{"compound": "MoSeTe", "space_group": "R3m", "system": "+3% biaxial strain in the (0001) plane", "method": "HSE06", "calculated smallest valence-to-conduction band gap at the same k-point [eV]": 1.533}